Within HSE06 on r2SCAN geometries, an In atom (bonded to 5 O; 3.56 Å from the defect) at interstitial H (charge -1; as H on metal; nearest metals Zn at 1.6 Å, Zn at 1.7 Å, Ga at 3.1 Å, In at 3.3 Å and In at 3.3 Å) in amorphous In-Ga-Zn oxide (In:Ga:Zn = 3:1:2) (remark: such values missed their lab check, which had only other elements; a learned potential made the glass; usually not the lowest form at this charge) is found to have a quadrupole coupling constant C_Q of ¹¹⁵In of -199 MHz. An In atom (bonded to 4 O and 1 H; to 5 O without the defect; 2.21 Å from the defect) at an O vacancy holding one H (charge +1; as H on metal; the missing O was bonded to 1 In, 1 Ga and 2 Zn; nearest metals Zn at 2.0 Å, Zn at 2.0 Å, In at 2.2 Å, Ga at 2.5 Å and Zn at 3.4 Å) in amorphous phase of In-Ga-Zn-O with 1:1:2 cation stoichiometry was studied in LAK on r2SCAN geometries (remark: such values missed their lab check, which had only other elements; a learned potential made the glass), where its quadrupole coupling constant C_Q of ¹¹⁵In equals 222 MHz. An In atom (bonded to 5 O; 3.99 Å from the defect) (the higher in coupling of 2 such) at an O vacancy (charge +2; the missing O was bonded to 2 In, 1 Ga and 1 Zn; nearest metals Ga at 2.1 Å, In at 2.3 Å, Zn at 2.5 Å, In at 2.7 Å and Ga at 3.6 Å) in amorphous phase of In-Ga-Zn-O with 1:3:2 cation stoichiometry was studied in LAK on r2SCAN geometries (remark: such values missed their lab check, which had only other elements; a learned potential made the glass; includes a lasting rearrangement of the glass), where its quadrupole coupling constant C_Q of ¹¹⁵In equals 344 MHz. Within r2SCAN, an In atom (bonded to 5 O at 2.06 to 2.40 Å) in low-density amorphous structure of InGaZnO4 at 5.53 grams per cubic centimetre (pristine, quenched model 6) (remark: such values missed their lab check, which had only other elements; a learned potential made the glass) is found to have a quadrupole coupling constant C_Q of ¹¹⁵In of -310 MHz and a quadrupolar asymmetry parameter ηQ of 0.80. An In atom (bonded to 6 O at 2.10 to 2.38 Å) in amorphous In-Ga mixed oxide with a molar In-to-Ga ratio of 2:1 (pristine, quenched model 2) was studied in LAK on r2SCAN geometries (remark: such values missed their lab check, which had only other elements; a learned potential made the glass), where its quadrupole coupling constant C_Q of ¹¹⁵In equals -226 MHz. Within HSE06 on r2SCAN geometries, an In atom (bonded to 6 O; 3.72 Å from the defect) at an O vacancy holding one H (charge +1; as H on metal; the missing O was bonded to 4 In; nearest metals In at 1.9 Å, In at 2.2 Å, In at 2.3 Å, In at 2.5 Å and In at 3.7 Å) in amorphous In2O3 (remark: such values missed their lab check, which had only other elements; a learned potential made the glass) is found to have a quadrupole coupling constant C_Q of ¹¹⁵In of -138 MHz. An In atom (bonded to 5 O and 1 H; to 5 O without the defect; 1.89 Å from the defect) at an O vacancy holding two H (charge 0; as two H on metals; the missing O was bonded to 3 In and 1 Zn; nearest metals In at 2.0 Å, In at 2.5 Å, Zn at 2.5 Å, In at 2.7 Å and In at 2.8 Å) in amorphous phase of In-Ga-Zn-O with 5:1:3 cation stoichiometry was studied in r2SCAN (remark: such values missed their lab check, which had only other elements; a learned potential made the glass; includes a lasting rearrangement of the glass), where its quadrupole coupling constant C_Q of ¹¹⁵In equals 189 MHz and its quadrupolar asymmetry parameter ηQ equals 0.38. Within r2SCAN, an In atom (bonded to 6 O; 2.62 Å from the defect) at interstitial H (charge +1; as a hydroxyl; nearest metals Zn at 2.3 Å, Zn at 2.3 Å, Zn at 2.5 Å, Zn at 2.5 Å and In at 2.6 Å) in amorphous In-Zn oxide (In:Zn = 1:3) (remark: such values missed their lab check, which had only other elements; a learned potential made the glass) is found to have a quadrupole coupling constant C_Q of ¹¹⁵In of 134 MHz and a quadrupolar asymmetry parameter ηQ of 0.70. Within r2SCAN, an In atom (bonded to 5 O at 2.04 to 2.41 Å) in amorphous phase of In-Ga-Zn-O with 5:1:6 cation stoichiometry (pristine, quenched model 3) (remark: such values missed their lab check, which had only other elements; a learned potential made the glass) is found to have a quadrupole coupling constant C_Q of ¹¹⁵In of -346 MHz and a quadrupolar asymmetry parameter ηQ of 0.58. Within HSE06 on r2SCAN geometries, an In atom (bonded to 6 O; 4.00 Å from the defect) at interstitial H (charge -1; as a hydroxyl; nearest metals Zn at 2.4 Å, In at 2.7 Å, In at 2.8 Å, Ga at 2.9 Å and In at 3.1 Å) in amorphous phase of In-Ga-Zn-O with 2:2:1 cation stoichiometry (remark: such values missed their lab check, which had only other elements; a learned potential made the glass; metals trap two of the electrons, and in HSE06 such forms are almost never as stable as charge +1) is found to have a quadrupole coupling constant C_Q of ¹¹⁵In of -149 MHz. Within r2SCAN, an In atom (bonded to 5 O and 1 H; to 6 O without the defect; 2.28 Å from the defect) at an O vacancy holding one H (charge +1; as H on metal; the missing O was bonded to 2 In, 1 Ga and 1 Zn; nearest metals Ga at 2.0 Å, Zn at 2.2 Å, In at 2.4 Å, In at 2.6 Å and In at 2.8 Å) in amorphous phase of In-Ga-Zn-O with 4:1:1 cation stoichiometry (remark: such values missed their lab check, which had only other elements; a learned potential made the glass) is found to have a quadrupole coupling constant C_Q of ¹¹⁵In of 270 MHz and a quadrupolar asymmetry parameter ηQ of 0.41. Within LAK on r2SCAN geometries, an In atom (bonded to 5 O; 3.92 Å from the defect) at an O vacancy (charge 0; the missing O was bonded to 2 In and 2 Ga; nearest metals Ga at 1.8 Å, In at 1.9 Å, Ga at 2.2 Å, In at 2.7 Å and Ga at 3.3 Å) in amorphous In-Ga mixed oxide with a molar In-to-Ga ratio of 3:1 (remark: such values missed their lab check, which had only other elements; a learned potential made the glass; it may ionize in a larger cell) is found to have a quadrupole coupling constant C_Q of ¹¹⁵In of -204 MHz.